Crystal, Space group, Functional, Ga–N nearest-neighbor distance [angstrom], Ca–N nearest-neighbor distance [angstrom], Ga–Ge nearest-neighbor distance [angstrom]
Ca₂GaGeN, P2₁/m, r2SCAN, 1.88, 2.32, 2.40